Formula; Space group; Functional; VB effective density of states at 300 K [per cm³]; E(VB) − E(VB−1) in the spin channel of the valence-band maximum [eV]; Energy distance to the opposite-spin VBM [eV]
TlCr(SO4)2; P-3; r2SCAN+U; 1.3e+21; 0.07; 0.36
Na4Cr3VSe8; R-3m; r2SCAN; 1.4e+20; 0.01; 0.18
Cs2UP2O8; P-3m1, #164; r2SCAN+U; 2.9e+20; 0.23; 2.01
NaPuO5As; C2/c, #15; r2SCAN; 8.4e+20; 0.21; 1.82